Computed values

At the PBEsol level, the band of the bend of CH bonded to two C and Ru (mixed with the C-C stretch of CH bonded to two C and Ru; the 3rd highest in wavenumber of 6 such; 2 modes per cell) at the reacting site after the step Si-H* + RuCp2 → Si-Ru(C5H5)* + CpH on hydrogen-terminated silicon (100)-(2×1) with one hydrogen atom at each end of every dimer (1.2 nm² supercell) (remark: not checked against measurements; the product may have lower forms) shows an infrared intensity (per cell, field normal to the surface) of 0.0 km/mol.
According to PBEsol, the band of the O-H stretch of OH bonded to Hf (the higher in wavenumber of 2 such; one mode per cell) at the reacting site after the step Hf-O-H* + SiCl4 → Hf-O-SiCl3* + HCl (earlier: HfCl4 binds at O-H and loses Cl as HCl, then H2O replaces the grafted group's Cl with OH, releasing HCl (three times)) on OH-terminated α-cristobalite SiO2(101) with 4.9 single Si-OH groups per nm² (1.6 nm² supercell) (remark: not checked against measurements; a dipole slope is far from the other methods'; the product may have lower forms) has an infrared intensity (per cell, field normal to the surface) of 3.3 km/mol.